First-principles data

Si: the Si(001) surface with 1 B, 1 Cl and 3 H added, and 1 Si removed, structure c5c66f by r²SCAN -> energy difference ΔE with respect to the starting configuration -3.86 eV